Computed values

Calculations on Ta-substituted Cu(111) with 25% Ta in the first atomic layer with r2SCAN+rVV10 (remark: the added element's arrangement is assumed) yield a d-band centre of top-layer Cu relative to the Fermi level of -3.51 eV and a d-band centre of top-layer Ta relative to the Fermi level of -0.45 eV.